Computed values

According to HSE06 hybrid DFT, a dangling bond of Si3≡Si• type near the Si(001)/SiO$_{2}$ interface (0.8 Å from interface 2 on the Si side) (remark: one site in one model; one charge is only metastable; this method failed its lab check) has a defect level (+1/0) above E$_{V}$ of silicon of -0.12 eV, an E$_{CBM}$(Si) − ε(+1/0) of 1.24 eV, a (+1/0) charge transition level above the VBM of amorphous SiO$_{2}$ of 3.74 eV and a trap depth below the conduction band of amorphous SiO$_{2}$, +1/0 transition of 3.73 eV.